DFT results

r2SCAN+SOC run on LaNi₅ (lanthanum pentanickel) (space group P6/mmm), keeping the PuNi₅ lattice finished: DOS within ~0.2 eV of EF = 0.656 states/eV per atom, maximum site-projected spin moment = 0.403 μ_B, maximum absolute local orbital moment = 0.026 μ_B
EV93 run on Ti₂Nb₂MoNi (space group P4mm), (110) biaxial strain, ε∥ = +3%, ε⊥ = 0 finished: DOS within ~0.2 eV of EF = 1.116 states/eV per atom
LDA run on WV₂Se₄Te₂ (space group P3m1), FM spin arrangement finished: DOS within ~0.2 eV of EF = 0.532 states/eV per atom, DOS spin polarization near EF = -27.49 %, maximum site-projected spin moment = 0.725 μ_B
r2SCAN run on Co₄Pt₅Zn (space group P4/mmm) finished: DOS within ~0.2 eV of EF = 0.655 states/eV per atom, DOS spin polarization near EF = -58.38 %, maximum site-projected spin moment = 2.207 μ_B, μ_orb of the most magnetic element = 0.109 μ_B
WC run on Ga₃BN₃As (space group Cm), pressurized to 9 GPa finished: DOS within ~0.2 eV of EF = 0.107 states/eV per atom
WC run on ZrMoCN (space group R3m) finished: DOS within ~0.2 eV of EF = 0.385 states/eV per atom, mean Fermi speed = 4.847 10⁵ m/s
v2-sregTM run on HfNbGe2 (space group P-6m2), at 5 GPa finished: DOS within ~0.2 eV of EF = 0.508 states/eV per atom, mean Fermi speed = 5.273 10⁵ m/s
LDA run on PbMoF₆ (space group R-3m) finished: DOS within ~0.2 eV of EF = 0.860 states/eV per atom, DOS spin polarization near EF = 100 %, maximum site-projected spin moment = 1.582 μ_B
PBEsol run on Sc₃TaCo₄ (space group P4/mmm), (001) biaxial strain, ε∥ = +2%, ε⊥ = 0 finished: DOS within ~0.2 eV of EF = 0.953 states/eV per atom, elastic strain energy = 10.88 meV/atom, mean in-plane normal stress in the tension-positive convention = 6.449 GPa
revTPSS run on Cu3Sb (space group Pm-3m) finished: DOS within ~0.2 eV of EF = 0.276 states/eV per atom, mean Fermi speed = 9.979 10⁵ m/s
LDA run on NdAlSi2 (space group P-3m1), +1.6% biaxial strain in the (0001) plane finished: DOS within ~0.2 eV of EF = 3.302 states/eV per atom, DOS spin polarization near EF = 90.07 %, maximum site-projected spin moment = 3.226 μ_B
rSCAN run on Mg₂Cu₂PAs (space group P-6m2) finished: DOS within ~0.2 eV of EF = 0.078 states/eV per atom
LDA run on C40 niobium disilicide finished: DOS within ~0.2 eV of EF = 0.387 states/eV per atom, total energy with respect to the P6422 structure = 0.00 meV/atom
HSE06 run on PtCu₃Al₆ (space group P3m1) finished: DOS within ~0.2 eV of EF = 0.218 states/eV per atom
r2SCAN run on FeCoNi (space group P3m1), keeping the RuCoNi lattice finished: DOS within ~0.2 eV of EF = 0.970 states/eV per atom, DOS spin polarization near EF = -71.59 %, maximum site-projected spin moment = 2.941 μ_B
revTPSS run on Zr₂Cu₃AgGe₄ (space group C222), keeping the Zr₂Cu₃AgSi₄ lattice finished: DOS within ~0.2 eV of EF = 0.274 states/eV per atom